| Formula | Space group | Case | Functional | Average Ca 2p3/2 binding energy in the initial-state approximation [eV] | Maximum Ca 2p3/2 BE difference between sites (initial-state estimate) [eV] |
|---|---|---|---|---|---|
| trigonal AgAs₄Ca₂Zn₃ | P3̄m1 | element: Ca | r²SCAN, initial state alone | 344.53 | 0.38 |